Computed values

With HSE06@PBE, we obtain for an ultrathin sheet of Sb₂SeTe₂ (double layer, interlayer rotation 180°, Te at the Sb top site) a calculated Eg of 0.63 eV.

Calculations on BaSrHfSnO6 (F-43m) (1 + 1 superlattice) with PBE0@PBE yield a calculated Eg of 6.57 eV.

Calculations on a sheet of SrPbPI (two layers, parallel, Pb over Sr) with r2SCAN+rVV10 (remark: doubtful: so small a gap may close between the k-points) yield a calculated Eg of 0.03 eV.

With HSE06 hybrid DFT, we obtain for CdZnSeTe (R3m) a calculated Eg of 1.51 eV.

With HSE06 hybrid DFT, we obtain for a sheet of InSe (two layers, parallel, Se over Se) a calculated Eg of 1.96 eV.

Calculations on VW (Pm-3m) (1 + 1 superlattice) with DFT-LDA yield a calculated Eg of 0.00 eV.

With r2SCAN meta-GGA, we obtain for Pd₂SnGe (Pmn2₁) a calculated Eg of 0.00 eV.

With DFT (PBEsol), we obtain for CoNiAsP (P3̄m1) (4/4 superlattice) a calculated Eg of 0.00 eV.

Calculations on half-Heusler LuPtBi with DFT (PBE) yield a calculated Eg of 0.00 eV.

With HSE06 hybrid DFT, we obtain for GaAlAsP (Pc) (2 + 2 superlattice) a calculated Eg of 2.04 eV.

Calculations on an ultrathin sheet of GaSe (180°-twisted bilayer with Se in the hollow position) with HSE06 hybrid DFT yield a calculated Eg of 2.32 eV.

Calculations on an ultrathin sheet of InS (180°-twisted bilayer with S in the hollow position) with DFT-LDA yield a calculated Eg of 1.12 eV.